Q: What does PBEsol give for Hf2RuN (Immm)?
A: The transverse speed of sound in a polycrystal is 2.505 km/s and the elastic Debye temperature is 336.1 K.

Task: estimate the r2SCAN result for OsRuSe4 (P21/c).
Answer: transverse speed of sound in a polycrystal 3.417 km/s and elastic Debye temperature 431.3 K

Q: What does PET-OMAD-S (machine-learned potential) give for Sn3Ge3SeS3Te2 (Cm)?
A: The transverse speed of sound in a polycrystal is 1.790 km/s and the elastic Debye temperature is 204.7 K.

Task: estimate the HSE06 result for BaSrPdAg (Amm2).
Answer: transverse speed of sound in a polycrystal 1.581 km/s and elastic Debye temperature 164.9 K

Task: estimate the PBEsol result for KAgZnSeS (P-1) (remark: doubtful: it relaxed to a cell whose proportions differ from the given one's by over 8%).
Answer: transverse speed of sound in a polycrystal 1.387 km/s and elastic Debye temperature 159.0 K

Task: estimate the PET-OMAD-S+D3(BJ) (machine-learned potential) result for Ba6ZrSe5S3 (Fmm2).
Answer: transverse speed of sound in a polycrystal 2.217 km/s and elastic Debye temperature 228.9 K

Q: What does PBEsol give for K2CdPbO4 (P2/m)?
A: The transverse speed of sound in a polycrystal is 2.520 km/s and the elastic Debye temperature is 337.5 K.

Q: What does PET-OMAD-S (machine-learned potential) give for CsZnInBr5Cl (P1)?
A: The transverse speed of sound in a polycrystal is 1.215 km/s and the elastic Debye temperature is 123.8 K.

Task: estimate the PET-OMAD-S (machine-learned potential) result for Rb6ICl5 (P-62m).
Answer: transverse speed of sound in a polycrystal 1.468 km/s and elastic Debye temperature 146.4 K

Task: estimate the HSE03 result for LuTaSe4 (P2/c).
Answer: transverse speed of sound in a polycrystal 1.806 km/s and elastic Debye temperature 207.6 K

Task: estimate the LDA result for Sc4Sb3As (Pm-3m).
Answer: transverse speed of sound in a polycrystal 2.762 km/s and elastic Debye temperature 323.9 K

Q: What does SevenNet-0 (machine-learned potential) give for Sr5Te2S2Se (C2/m)?
A: The transverse speed of sound in a polycrystal is 2.160 km/s and the elastic Debye temperature is 224.2 K.